{"formula": "BaAl2Si2", "sg": "Pnma", "case": "(001) surface", "xc": "DFT-r2SCAN", "E_surf [J m⁻²]": 0.82}